Calculated properties

Calculations on alpha-carbon tetrafluoride (C2/c) (at 2 gigapascals) with CAM-B3LYP yield a calculated minimum direct energy gap of 15.54 eV.
With HSE06@PBE, we obtain for In5GaP6 (P3m1) a calculated minimum direct energy gap of 1.158 eV.
Calculations on K4CdCl6 (R-3c) (+1.5% biaxial strain in the (0001) plane) with HSE06 yield a calculated minimum direct energy gap of 5.536 eV, a ΔE vs. the undeformed cell of 0.986 meV atom⁻¹ and an average of the two in-plane principal stresses (tension taken as positive) of 0.465 GPa.
Calculations on hexagonal ordered SrAgP0.5Sb0.5 (P-6m2) (at 0.5 gigapascals) with HSE06 (remark: doubtful) yield a calculated minimum direct energy gap of 0.317 eV.